compound & system & method & d$_{av}$(Fe–N_ring) [Å] & mean bond length ⟨Fe–O$_{w}$⟩ [Å] & number of H-bonds donated to outer-shell waters & hydrogen-bond number N$_{HB}$ (donor: outer waters, acceptor: solute) \\
\hline
[Fe(C$_{3}$H$_{4}$N$_{2}$)$_{2}$(H$_{2}$O)$_{4}$]²⁺ complex in water & octahedral, quintet, ligand bound by 2 ring N, protonated at ring N ×2; ligand, in any protonation state: imidazole & B3LYP-D4/C-PCM with 12 explicit outer waters & 2.128 & 2.218 & 9 & 2 \\